First-principles data

According to PET-OMAD-S (machine-learned potential), MgSiN2 in P3m1 has a cell volume per atom of 10.9 Å³/atom.
According to HSE06, the (100) facet of ordered Hf0.5Ti0.5O2 in No. 119 (thickness t = 3.9 Å) has an ionization energy of 8.28 eV.